1. layer of Si adatoms on the (110) surface of CoSi<sub>2</sub> with mixed Co-Si termination, 1.21 nm² surface supercell: optB88-vdW//rev-vdW-DF2 (remark: not checked against measurements; at best metastable in rev-vdW-DF2) mean reaction energy per adsorbate for forming the adlayer from SiH<sub>4</sub>(g) and H<sub>2</sub>(g), at 16.5 nm⁻² -0.08 eV
2. an adlayer of CHC on Mo/Si-terminated tetragonal MoSi2(110), 1.25 nm² cell: optB88-vdW//rev-vdW-DF2 (remark: not checked against measurements; at best metastable in rev-vdW-DF2; lies above a mixture of thinner and denser layers in rev-vdW-DF2) mean reaction energy per adsorbate for forming the adlayer from CH<sub>4</sub>(g) and H<sub>2</sub>(g), at 7.2 nm⁻² 3.60 eV
3. an adlayer of atomic H on Si-terminated C49-TiSi2(021) (axes a < c < b), 1.36 nm² cell: rev-vdW-DF2 (remark: not checked against measurements) E<sub>f</sub> per adsorbate at 18.4 nm⁻² (average, referenced to H<sub>2</sub>(g)) -0.16 eV
4. adlayer of atomic Pt on Si-terminated PtSi(011) (axes b < a < c), 1.58 nm² surface supercell: optB88-vdW//rev-vdW-DF2 (remark: not checked against measurements; the surface itself rearranges; at best metastable in rev-vdW-DF2; lies above a mixture of thinner and denser layers in rev-vdW-DF2) average formation energy per adsorbed species at 5.1 per square nanometre, referred to solid platinum 0.14 eV
5. an adlayer of HCOO on Ir(211), 1.09 nm² cell: optB88-vdW//rev-vdW-DF2 coverage-dependent average formation energy per adsorbate, θ = 8.2 nm⁻², relative to H<sub>2</sub>O, CH<sub>4</sub> and H<sub>2</sub> in the gas phase 1.18 eV, coverage-dependent average formation energy per adsorbate, θ = 9.1 nm⁻², relative to H<sub>2</sub>O, CH<sub>4</sub> and H<sub>2</sub> in the gas phase 1.38 eV, coverage-dependent average formation energy per adsorbate, θ = 11.0 nm⁻², relative to H<sub>2</sub>O, CH<sub>4</sub> and H<sub>2</sub> in the gas phase 1.73 eV
6. adlayer of SiCl on the Si termination of NiSi<sub>2</sub>(111), 1.15 nm² surface supercell: RPBE//rev-vdW-DF2 (remark: not checked against measurements) coverage-dependent average formation energy per adsorbate, θ = 0.9 nm⁻², relative to SiH<sub>4</sub>, HCl and H<sub>2</sub> in the gas phase -0.44 eV, coverage-dependent average formation energy per adsorbate, θ = 3.5 nm⁻², relative to SiH<sub>4</sub>, HCl and H<sub>2</sub> in the gas phase -0.75 eV, coverage-dependent average formation energy per adsorbate, θ = 5.2 nm⁻², relative to SiH<sub>4</sub>, HCl and H<sub>2</sub> in the gas phase -0.72 eV, coverage-dependent average formation energy per adsorbate, θ = 10.4 nm⁻², relative to SiH<sub>4</sub>, HCl and H<sub>2</sub> in the gas phase -0.18 eV
7. NH adlayer on the Rh(111) surface, 1.01 nm² surface supercell: rev-vdW-DF2 mean reaction energy per adsorbate for forming the adlayer from NH<sub>3</sub>(g) and H<sub>2</sub>(g), at 15.9 nm⁻² 0.90 eV
8. C adatom overlayer on Ru(10-11), 0.93 nm² surface supercell: rev-vdW-DF2 mean reaction energy per adsorbate for forming the adlayer from CH<sub>4</sub>(g) and H<sub>2</sub>(g), at 1.1 nm⁻² 0.50 eV, mean reaction energy per adsorbate for forming the adlayer from CH<sub>4</sub>(g) and H<sub>2</sub>(g), at 4.3 nm⁻² 0.75 eV, mean reaction energy per adsorbate for forming the adlayer from CH<sub>4</sub>(g) and H<sub>2</sub>(g), at 5.4 nm⁻² 0.92 eV, mean reaction energy per adsorbate for forming the adlayer from CH<sub>4</sub>(g) and H<sub>2</sub>(g), at 7.6 nm⁻² 1.23 eV
9. layer of Co adatoms on the (110) surface of CoAl with mixed Al-Co termination, 0.91 nm² surface supercell: rev-vdW-DF2 (remark: not checked against measurements; the program warned about an electronic state) average formation energy per adsorbed species at 1.1 per square nanometre, referred to solid cobalt 0.96 eV
10. O adatom overlayer on W(110), 1.14 nm² surface supercell: optB88-vdW//rev-vdW-DF2 (remark: the surface itself rearranges; at best metastable in rev-vdW-DF2) E<sub>f</sub> per adsorbate at 19.3 nm⁻² (average, referenced to O<sub>2</sub>(g)) -3.37 eV
11. an adlayer of (CH3)3CN on Mo(321), 1.67 nm² cell: RPBE//rev-vdW-DF2 (remark: not checked against measurements) coverage-dependent average formation energy per adsorbate, θ = 4.2 nm⁻², relative to CH<sub>4</sub>, NH<sub>3</sub> and H<sub>2</sub> in the gas phase 3.49 eV
12. bromine adatom layer on the HfN(100) surface exposing both hafnium and nitrogen, 1.03 nm² surface supercell: RPBE//rev-vdW-DF2 (remark: not checked against measurements; lies above a mixture of thinner and denser layers in rev-vdW-DF2; the program warned about an electronic state) E<sub>f</sub> per adsorbate at 6.8 nm⁻² (average, referenced to Br<sub>2</sub>(g)) -2.21 eV
13. overlayer of CN species on the ZrSi<sub>2</sub>(021) slab terminated by Si atoms (bulk axes c < a < b), 0.92 nm² surface supercell: RPBE//rev-vdW-DF2 (remark: not checked against measurements; lies above a mixture of thinner and denser layers in rev-vdW-DF2) coverage-dependent average formation energy per adsorbate, θ = 4.4 nm⁻², relative to CH<sub>4</sub>, NH<sub>3</sub> and H<sub>2</sub> in the gas phase 2.67 eV, coverage-dependent average formation energy per adsorbate, θ = 6.6 nm⁻², relative to CH<sub>4</sub>, NH<sub>3</sub> and H<sub>2</sub> in the gas phase 2.87 eV
14. CH<sub>3</sub>O adsorbate layer on the Si termination of HfSi(210) (axis convention b < c < a), 1.07 nm² surface supercell: optB88-vdW//rev-vdW-DF2 (remark: not checked against measurements; the surface itself rearranges; may be far too high, as forms that rebuild the surface were set aside) coverage-dependent average formation energy per adsorbate, θ = 15.0 nm⁻², relative to CH<sub>4</sub>, H<sub>2</sub>O and H<sub>2</sub> in the gas phase 1.00 eV